compound & symmetry & theory & remark & result \\
\hline
trigonal TiZrTaSe6 & No. 156 & HSE12 & - & near-Fermi-level density of states (DOS, window half-width ≈ 0.2 eV) 0.265 states/eV per atom \\
Hf3Zn2Ga & P-3m1 & hybrid DFT (HSE06) & doubtful: it includes the strain energy of another functional's geometry & heat of formation -0.24 eV/atom \\